As substituting for Se in Cd3SeTe2 [Cm] (1 in 5) was studied in revPBE+D3 (remark: doubtful), where its net spin moment of the cell equals 0.186 μB and its largest spin moment on one atom equals 0.050 μB.
As substituting for Sb in Bi5Sb3 [R3m] (1 in 12) was studied in r²SCAN, where its lattice constant a equals 8.901 Å, its lattice constant c equals 12.16 Å, its mean distance from the doped site to its 3 nearest neighbours equals 2.822 Å and its change in volume per atom equals -0.736 %.